Calculated properties

Ba₂GaSe (space group Cmcm), (100) face, 9.4 Å thick; vdW-DF-C09; density of states within about 0.2 eV of the Fermi energy 0.637 states/eV per atom
Mn4FePtNi4, (110) film, about 9 Å thick (on the ordered crystal's own axes), with Co for the outermost Mn; DFT (PBEsol); density of states within about 0.2 eV of the Fermi energy 0.863 states/eV per atom; spin polarization near the Fermi level -42.02 %; maximum local spin moment 3.628 μ_B
HfTi₂Sb, (001) surface slab, roughly 8 angstroms thick, using the ordered phase's crystallographic axes, outermost titanium atoms replaced by niobium; hybrid DFT (HSE06); density of states within about 0.2 eV of the Fermi energy 0.700 states/eV per atom
ScZr₂Zn₆ (space group P6/mmm), (101̄0) face, 19.2 Å thick; DFT (r2SCAN); density of states within about 0.2 eV of the Fermi energy 0.827 states/eV per atom
Ca₂Pd₂Ge (space group C2/c); rev-vdW-DF2; density of states within about 0.2 eV of the Fermi energy 0.532 states/eV per atom
SrPt2ZnGe, (100) film, about 9 Å thick (on the ordered crystal's own axes); hybrid DFT (HSE06) (remark: doubtful); density of states within about 0.2 eV of the Fermi energy 0.324 states/eV per atom
AgCu₂ (space group I4/mmm), (110) face, 7.7 Å thick; DFT (r2SCAN); density of states within about 0.2 eV of the Fermi energy 0.321 states/eV per atom
RhCo₃ (space group P4/mmm), (110) face, 3.6 Å thick; DFT (r2SCAN); density of states within about 0.2 eV of the Fermi energy 0.917 states/eV per atom; spin polarization near the Fermi level -60.70 %; maximum local spin moment 2.033 μ_B
Zn₂Ga₂Al₃ (space group C2/m); DFT (PBEsol); density of states within about 0.2 eV of the Fermi energy 0.374 states/eV per atom
HfNbSn (space group I4/mmm); r2SCAN+SOC; density of states within about 0.2 eV of the Fermi energy 0.456 states/eV per atom
Sr₂Au₃Ag (space group Cm), (010) face, 7.1 Å thick; r2SCAN+SOC; density of states within about 0.2 eV of the Fermi energy 0.381 states/eV per atom
MgPdGa, (101̄0) surface slab, roughly 8 angstroms thick, using the ordered phase's crystallographic axes, outermost gallium atoms replaced by yttrium; MS0; density of states within about 0.2 eV of the Fermi energy 0.470 states/eV per atom